Simulation summary

Within r2SCAN with half a core hole, an O atom (neighbours Ga at 1.85 Å (which has 4 O), Ga at 1.96 Å (5 O), In at 2.16 Å (5 O)) in amorphous InGaZnO4 (defect-free, quenched sample 1, 1 eV broadening, energy scale calibrated to ZnO's measured peak) (remark: not checked against measurements; a learned potential made the glass) is found to have a cross section at the 1st of 2 maxima in the O K-edge NEXAFS spectrum of 1.26 Mb and a maximum cross-section σ_max of O K-edge absorption peak 2 of 2 of 0.52 Mb.